rhombohedral Mo3W3CoIr (R3) | PBE | density of states within about 0.4 eV of the Fermi level 1.125 states/eV per atom | spin polarisation near the Fermi level -6.70 % | largest spin moment on one atom 1.029 μB | energy of mixing from Mo6CoIr and W6CoIr in the Pm-3 structure -4.362 meV/atom
cubic TaV4Mo (F-43m), vanadium-site niobium, substitution level 1/16 | PBE (remark: doubtful: the average over energy may be far from the value at the Fermi level itself, and can even change the other way) | density of states within about 0.4 eV of the Fermi level 0.688 states/eV per atom
LaY3Se4 (Pm-3m) | PBEsol | density of states within about 0.4 eV of the Fermi level 0.506 states/eV per atom
C14 HfAl2, neutral antisite aluminum on the hafnium sublattice, cell size N_atoms = 36 | LAK | density of states within about 0.4 eV of the Fermi level 0.349 states/eV per atom
trigonal PtSeTe (P3m1), selenium-site phosphorus, doped with 16.7% phosphorus | rev-vdW-DF2 | density of states within about 0.4 eV of the Fermi level 0.312 states/eV per atom
Mg2AlIn (P2/m) | PBEsol | density of states within about 0.4 eV of the Fermi level 0.407 states/eV per atom
ZrPtSe2Te2, sheet | r2SCAN (remark: doubtful: the average over energy may be far from the value at the Fermi level itself, and can even change the other way) | density of states within about 0.4 eV of the Fermi level 0.135 states/eV per atom
WVS4, sheet | r2SCAN | density of states within about 0.4 eV of the Fermi level 0.422 states/eV per atom
Si3C (Imm2), B substituting for Si (site 1 of 3), 8.33% B | r2SCAN+D3(BJ)-ATM | density of states within about 0.4 eV of the Fermi level 0.089 states/eV per atom
monoclinic ordered Hf0.5Ti0.5MoSi2 (Pm) | vdW-DF-cx | density of states within about 0.4 eV of the Fermi level 0.674 states/eV per atom
monoclinic ordered SnMoS3.5Se0.5 (Pm) | r2SCAN+rVV10 | density of states within about 0.4 eV of the Fermi level 0.323 states/eV per atom
tetragonal HfTaNbC3 (I4mm), niobium-site tin, substitution level 1/5 | r2SCAN+D3(BJ) | density of states within about 0.4 eV of the Fermi level 0.271 states/eV per atom